Calculated properties

Cd2ZnSeTe2 (space group Imm2), (010) surface, 8.8 Å film by LDA (remark: doubtful: it includes the strain energy of another functional's geometry) -> surface energy per unit area 0.38 J m⁻²
4H hexagonal silver(0001), 11.9 Å film by MEAM (force field) -> surface energy per unit area 0.83 J m⁻²; vs measured: Ag (Fm-3m): mean surface energy 1.14 J/m²
D0a Cu3Al(100), 4.2 Å film by EAM (force field) -> surface energy per unit area 1.21 J m⁻²
Zn3SSeTe (space group P3m1), (11-20) surface, 8.1 Å film by PBEsol -> surface energy per unit area 0.31 J m⁻²
AlGa3As4 (space group Cm), (010) surface, 6.0 Å film by PET-MAD-S 1.6 (machine-learned potential) -> surface energy per unit area 0.69 J m⁻²
Ti2HfCN2 (space group Imm2), (010) surface, 6.5 Å film by r²SCAN -> surface energy per unit area 1.66 J m⁻²
CaFCl(11-20) (space group P6_3/mmc, no. 194), 7.9 Å film by r2SCAN+rVV10 -> surface energy per unit area 0.70 J m⁻²
In2SeS (space group Pmn21), (100) surface, 8.1 Å film by PET-OMat-S (machine-learned potential) -> surface energy per unit area 0.35 J m⁻²
Re2N(10-10) (space group P6_3/mmc, no. 194), 5.0 Å film by SevenNet-0 (machine-learned potential) -> surface energy per unit area 1.37 J m⁻²
MgIn(101) (space group P4/mmm, no. 123), 13.1 Å film by PBE -> surface energy per unit area 0.45 J m⁻²
TiPdSi2(100) (space group Pmn2_1, no. 31), 7.8 Å film by MACE-MPA-0 (machine-learned potential) -> surface energy per unit area 1.34 J m⁻²
In2GaAlN4 (space group P3m1), (11-20) surface, 5.1 Å film by PBE -> surface energy per unit area 1.38 J m⁻²
YVAl6(100) (space group I4mm, no. 107), 10.0 Å film by PET-OMat-S (machine-learned potential) -> surface energy per unit area 1.15 J m⁻²
cubic boron arsenide(110), 10.1 Å film by PBEsol+D3 (remark: doubtful: it includes the strain energy of another functional's geometry) -> surface energy per unit area 1.99 J m⁻²
CdSnTe3 (space group R3m), (11-20) surface, 8.7 Å film by PBE -> surface energy per unit area 0.00 J m⁻²
gold (Au) (space group Fm-3m, no. 225), (111) face, 14.5 Å film by PBE -> surface energy per unit area 0.72 J m⁻²; vs measured: Au (fcc, Fm-3m): mean surface energy 1.4 J/m² (solid surface tension)
Mn2CoNiP2 (space group P21/m), (010) surface, 6.8 Å film by PET-OMat-S (machine-learned potential) -> surface energy per unit area 1.89 J m⁻²
rutile tin dioxide(001), 6.4 Å film by rigid-ion Morse (force field) -> surface energy per unit area 2.42 J m⁻²
WC-type niobium nitride(11-20) (space group P-6m2, no. 187), 10.3 Å film by PBEsol -> surface energy per unit area 3.21 J m⁻²
cadmium tin arsenide (CdSnAs2) (space group R-3m, no. 166), (11-20) face, 4.0 Å film by LDA (remark: doubtful: it includes the strain energy of another functional's geometry) -> surface energy per unit area 0.47 J m⁻²
TiRu2Cu(110) (space group P4/mmm, no. 123), 6.5 Å film by PW91 (remark: doubtful: it includes the strain energy of another functional's geometry) -> surface energy per unit area 1.93 J m⁻²
CoNiCu2Al6 (space group P3m1), (11-20) surface, 6.1 Å film by LDA (remark: doubtful: it includes the strain energy of another functional's geometry) -> surface energy per unit area 1.80 J m⁻²
MgZnO2 (space group R-3m), (10-10) surface, 3.5 Å film by PBE -> surface energy per unit area 1.38 J m⁻²
Ni3AgZn4(010) (space group Cmmm, no. 65), 18.0 Å film by LDA (remark: doubtful: it includes the strain energy of another functional's geometry) -> surface energy per unit area 2.19 J m⁻²
PbSiGe2(11-20) (space group R3m, no. 160), 8.5 Å film by PBE -> surface energy per unit area 0.59 J m⁻²
GaAlP2 (space group R3m), (11-20) surface, 7.7 Å film by PET-OMat-S+D3(BJ) (machine-learned potential) -> surface energy per unit area 1.09 J m⁻²
Ru5Rh (space group C2/m), (100) surface, 13.1 Å film by PBEsol -> surface energy per unit area 2.99 J m⁻²
Pt2STe (space group P21/m), (010) surface, 3.8 Å film by PET-OMAD-S (machine-learned potential) -> surface energy per unit area 0.73 J m⁻²
cadmium orthosilicate (Cd2SiO4) (space group Pbam, no. 55), (010) face, 9.7 Å film by LDA -> surface energy per unit area 1.48 J m⁻²
Li2ClBr(11-20) (space group P3m1, no. 156), 8.0 Å film by PBE (remark: doubtful: it includes the strain energy of another functional's geometry) -> surface energy per unit area 0.16 J m⁻²
RuCoSi2 (space group P21), (100) surface, 4.6 Å film by PBE -> surface energy per unit area 2.41 J m⁻²
rhombohedral Bi (space group R-3m), (0001) surface, 3.9 Å film by PBEsol -> surface energy per unit area 0.24 J m⁻²; vs measured: Bi (phase not stated): mean surface energy 0.55 J/m² (523 K, approximate value)